Computed values

According to PBEsol, BaLaNiSbO₆ (Cm) has a maximum site-projected spin moment of 1.542 μB.